Calculations on an isolated pair of neutral Ca and Pb atoms (lowest electronic state found) with scalar-relativistic r2SCAN yield an energy of the second-lowest electron configuration found relative to the lowest at r = 2.2 Å of 0.09 eV, an energy of the second-lowest electron configuration found relative to the lowest at r = 2.4 Å of 0.38 eV and an energy of the second-lowest electron configuration found relative to the lowest at r = 2.6 Å of 0.48 eV. With scalar-relativistic r2SCAN, we obtain for a free pair of neutral strontium and zirconium atoms (lowest electronic state found) an energy of the second-lowest electron configuration found relative to the lowest at r = 0.3 Å of 0.06 eV, an energy of the second-lowest electron configuration found relative to the lowest at r = 0.5 Å of 0.56 eV, an energy of the second-lowest electron configuration found relative to the lowest at r = 0.6 Å of 0.69 eV, an energy of the second-lowest electron configuration found relative to the lowest at r = 0.7 Å of 0.59 eV, an energy of the second-lowest electron configuration found relative to the lowest at r = 0.8 Å of 0.04 eV and an energy of the second-lowest electron configuration found relative to the lowest at r = 0.9 Å of 0.14 eV. With scalar-relativistic r2SCAN, we obtain for an isolated pair of neutral Xe and La atoms (lowest electronic state found) an energy of the second-lowest electron configuration found relative to the lowest at r = 0.35 Å of 0.70 eV, an energy of the second-lowest electron configuration found relative to the lowest at r = 0.4 Å of 0.95 eV, an energy of the second-lowest electron configuration found relative to the lowest at r = 0.5 Å of 0.73 eV, an energy of the second-lowest electron configuration found relative to the lowest at r = 0.7 Å of 0.08 eV, an energy of the second-lowest electron configuration found relative to the lowest at r = 0.8 Å of 0.52 eV and an energy of the second-lowest electron configuration found relative to the lowest at r = 0.9 Å of 0.04 eV. Calculations on a free pair of neutral magnesium and krypton atoms (lowest electronic state found) with scalar-relativistic r2SCAN yield an energy of the second-lowest electron configuration found relative to the lowest at r = 0.6 Å of 0.20 eV, an energy of the second-lowest electron configuration found relative to the lowest at r = 0.7 Å of 0.15 eV, an energy of the second-lowest electron configuration found relative to the lowest at r = 0.8 Å of 0.37 eV, an energy of the second-lowest electron configuration found relative to the lowest at r = 0.9 Å of 0.61 eV and an energy of the second-lowest electron configuration found relative to the lowest at r = 1 Å of 0.87 eV. With scalar-relativistic r2SCAN, we obtain for a free pair of neutral sodium and scandium atoms (lowest electronic state found) an energy of the second-lowest electron configuration found relative to the lowest at r = 1.5 Å of 0.15 eV, an energy of the second-lowest electron configuration found relative to the lowest at r = 1.6 Å of 0.31 eV, an energy of the second-lowest electron configuration found relative to the lowest at r = 1.8 Å of 0.45 eV, an energy of the second-lowest electron configuration found relative to the lowest at r = 2 Å of 0.44 eV, an energy of the second-lowest electron configuration found relative to the lowest at r = 2.2 Å of 0.34 eV and an energy of the second-lowest electron configuration found relative to the lowest at r = 2.4 Å of 0.22 eV. With scalar-relativistic r2SCAN, we obtain for a free pair of neutral manganese and copper atoms (lowest electronic state found) an energy of the second-lowest electron configuration found relative to the lowest at r = 0.9 Å of 0.61 eV, an energy of the second-lowest electron configuration found relative to the lowest at r = 1 Å of 0.58 eV, an energy of the second-lowest electron configuration found relative to the lowest at r = 1.1 Å of 0.21 eV, an energy of the second-lowest electron configuration found relative to the lowest at r = 1.2 Å of 0.36 eV, an energy of the second-lowest electron configuration found relative to the lowest at r = 1.3 Å of 0.34 eV and an energy of the second-lowest electron configuration found relative to the lowest at r = 1.4 Å of 0.39 eV. With scalar-relativistic r2SCAN, we obtain for a free pair of neutral beryllium and cobalt atoms (lowest electronic state found) an energy of the second-lowest electron configuration found relative to the lowest at r = 0.1 Å of 0.74 eV, an energy of the second-lowest electron configuration found relative to the lowest at r = 0.125 Å of 0.66 eV, an energy of the second-lowest electron configuration found relative to the lowest at r = 0.15 Å of 0.62 eV, an energy of the second-lowest electron configuration found relative to the lowest at r = 0.2 Å of 0.67 eV, an energy of the second-lowest electron configuration found relative to the lowest at r = 0.25 Å of 0.80 eV and an energy of the second-lowest electron configuration found relative to the lowest at r = 0.3 Å of 0.92 eV. With scalar-relativistic r2SCAN, we obtain for a free pair of neutral gallium and lead atoms (lowest electronic state found) an energy of the second-lowest electron configuration found relative to the lowest at r = 1.8 Å of 0.79 eV, an energy of the second-lowest electron configuration found relative to the lowest at r = 2 Å of 0.10 eV, an energy of the second-lowest electron configuration found relative to the lowest at r = 2.2 Å of 0.43 eV and an energy of the second-lowest electron configuration found relative to the lowest at r = 2.4 Å of 0.84 eV. Calculations on an isolated pair of neutral Sn and Ta atoms (lowest electronic state found) with scalar-relativistic r2SCAN yield an energy of the second-lowest electron configuration found relative to the lowest at r = 0.4 Å of 0.18 eV, an energy of the second-lowest electron configuration found relative to the lowest at r = 0.6 Å of 0.05 eV, an energy of the second-lowest electron configuration found relative to the lowest at r = 0.7 Å of 0.84 eV, an energy of the second-lowest electron configuration found relative to the lowest at r = 0.8 Å of 0.89 eV, an energy of the second-lowest electron configuration found relative to the lowest at r = 0.9 Å of 0.37 eV and an energy of the second-lowest electron configuration found relative to the lowest at r = 1 Å of 0.12 eV. With scalar-relativistic r2SCAN, we obtain for a free pair of neutral copper and palladium atoms (lowest electronic state found) an energy of the second-lowest electron configuration found relative to the lowest at r = 2 Å of 0.37 eV and an energy of the second-lowest electron configuration found relative to the lowest at r = 2.2 Å of 0.33 eV.